According to r2SCAN+U+rVV10, Ni2O5Zn (Pmmn) has a Zn 3d orbital occupancy per atom of 9.9, an occupied Zn 3d band center relative to the Fermi level of -6.03 eV, a Ni 3d orbital occupancy per atom of 8.1, an occupied Ni 3d band center relative to the Fermi level of -3.57 eV, an O 2p orbital occupancy per atom of 4.8 and an occupied O 2p band center relative to the Fermi level of -4.24 eV.